r2SCAN run on Fr2AsIBr4 (I4mm), on the lattice of Fr2PIBr4 finished: mean distance to the nearest neighbour = 2.945 Å, mean distance from the As site to its 5 nearest neighbours = 2.653 Å